At the r2SCAN level, the Cu8Se (100) surface [I4/mmm] (thickness t = 11.7 Å) shows a mean nearest-neighbor separation of 2.449 Å, a slab thickness between the outermost nuclei of 11.77 Å and a minimum interatomic distance of 2.354 Å. According to PBEsol, a (110)-oriented film of TiMo2 (~11 Å thick, outermost Ti replaced by Nb) has a mean nearest-neighbor separation of 2.650 Å, an out-of-plane distance between the outermost atoms of 8.798 Å and a nearest-neighbour distance from a substitution site to the rest of the slab of 2.721 Å. According to r2SCAN, the (010) surface of In3GaPSb3 [Cm] (11.1 Å film) has a mean nearest-neighbor separation of 2.599 Å, a slab thickness between the outermost nuclei of 9.640 Å and a minimum interatomic distance of 2.313 Å. According to HSE06, the (001) surface of CsAuSe2S [C2/c] (10.6 Å film) has a mean nearest-neighbor separation of 2.544 Å, a slab thickness between the outermost nuclei of 9.995 Å and a minimum interatomic distance of 2.222 Å. At the r2SCAN level, the Sc3ZnGa3Ge2 (10-10) surface [P-62m] (thickness t = 11.8 Å) shows a mean nearest-neighbor separation of 2.620 Å, a slab thickness between the outermost nuclei of 10.24 Å and a minimum interatomic distance of 2.506 Å. According to PBEsol, the BaCu2Al (10-10) surface [R-3m] (thickness t = 3.7 Å) has a mean nearest-neighbor separation of 2.558 Å, a slab thickness between the outermost nuclei of 2.776 Å and a minimum interatomic distance of 2.313 Å. According to r2SCAN, the (100) surface of Y4AsTe3 [I4/mmm] (9.0 Å film) has a mean nearest-neighbor separation of 2.908 Å, a slab thickness between the outermost nuclei of 6.571 Å and a minimum interatomic distance of 2.716 Å. At the HSE06 level, the YScInN3 (100) surface [P4/nmm] (thickness t = 9.9 Å) shows a mean nearest-neighbor separation of 2.209 Å, a slab thickness between the outermost nuclei of 8.352 Å and a minimum interatomic distance of 2.113 Å.